Simulation summary

double perovskite Ca2FeReO6, (010) facet, t_film = 11.1 Å by PBEsol (remark: doubtful) → ionization potential (IP) 4.2 eV
monoclinic ordered In0.6Ga0.4As (C2, no. 5), (100) facet, t_film = 9.4 Å by PBEsol (remark: doubtful: the cells may differ in a second way, such as a distortion that only some of them made, so their differences needn't come from the stated change) → ionization potential (IP) 5.0 eV
Cd2ZnSeTe2 (Cm), (010) surface, 4.4 Å film by HSE03 → ionization potential (IP) 5.9 eV
monoclinic ordered Sn0.25Ge0.75 (P2/m, no. 10), (100) facet, 6.8 Å slab, dangling bonds saturated with H by r2SCAN (remark: doubtful: a label or description may not fit the structure that was computed) → ionization potential (IP) 4.6 eV
tetragonal RaZnPF (P4/nmm, no. 129), (101) facet, t_film = 7.6 Å by PBEsol → ionization potential (IP) 4.1 eV
monoclinic CuHg2InSe4 (Cm, no. 8), (010) facet, t_film = 4.2 Å by HSE06 → ionization potential (IP) 5.9 eV
GeP, As_{P} in a sheet, 1 in every 18 substituted by HSEsol → ionization potential (IP) 6.0 eV
Tl2HfSe3 (P21/m), (010) surface, 5.9 Å film by LDA → ionization potential (IP) 5.4 eV
Sb6STe8, nanosheet by r2SCAN (remark: doubtful) → ionization potential (IP) 5.4 eV
trigonal Na2Nb2Se3S (P3m1, no. 156), (11-20) facet, t_film = 8.7 Å by WC → ionization potential (IP) 4.5 eV
rhombohedral ThOI2 (R3m, no. 160), nanosheet, layer number N = 1 by rVV10 → ionization potential (IP) 5.9 eV
tetragonal ordered MgS0.5Se0.5 (I-42d, no. 122), (110) facet, t_film = 8.2 Å by PBEsol → ionization potential (IP) 6.3 eV